- LiDyO2 in P2_1/c: r²SCAN elastic modulus c44 57.7 GPa, elastic modulus c55 63.0 GPa, elastic modulus c66 49.4 GPa, elastic modulus c15 35.9 GPa, elastic modulus c25 4.1 GPa, elastic modulus c35 25.1 GPa
- YHfCo4 in F-43m: r²SCAN density of states at the Fermi level with spin-orbit coupling 0.79 per eV per atom, cohesive energy including spin-orbit coupling 4.90 eV/atom
- Sr2Pd6SnP in R-3m: r²SCAN Sr 4d projected DOS at the Fermi level (states/eV per Sr atom) 0.31, Pd 4d projected DOS at the Fermi level (states/eV per Pd atom) 0.29, Sn 5s projected DOS at the Fermi level (states/eV per Sn atom) 0.018, Sn 5p projected DOS at the Fermi level (states/eV per Sn atom) 1.09, P 3p projected DOS at the Fermi level (states/eV per P atom) 0.24
- Al2Te5 in Cmc2_1: r2SCAN+rVV10 mean atomic volume 33 Å^3/atom
- SrMg11Zn in C2/m: r²SCAN average Bader volume of Sr 22.7 Å3, average Bader volume of Mg 17.7 Å3, average Bader volume of Zn 59.0 Å3
- BaAg2Al in P63/mmc: r²SCAN C_abs/V of a small sphere in water (400–700 nm) 40 μm²/μm³, C_abs/V of a small sphere in water (700–1350 nm) 5.5 μm²/μm³
- Ba3Y2OsO9 in P-3m1: r²SCAN number of 5p electrons per barium atom in filled states 5.9, occupied Ba 5p band centre relative to EF -12.11 eV, number of 4d electrons per yttrium atom in filled states 1.3, occupied Y 4d band centre relative to EF -3.00 eV, number of 5d electrons per osmium atom in filled states 5.0, occupied Os 5d band centre relative to EF -5.35 eV
- PtPSe4 in C2/m: r2SCAN+rVV10 Pt 5d projected DOS at the Fermi level (states/eV per Pt atom) 0.29, P 3p projected DOS at the Fermi level (states/eV per P atom) 0.050, Se 4p projected DOS at the Fermi level (states/eV per Se atom) 0.43